DFT results

* rhombohedral BiHfLiO$_{6}$Ti (space group R3): LDA (remark: doubtful: the cell and its end members may not have kept one structure) mixing enthalpy with respect to R3 LiBiTi$_{2}$O$_{6}$ and R3 LiBiHf$_{2}$O$_{6}$ 10.16 meV/atom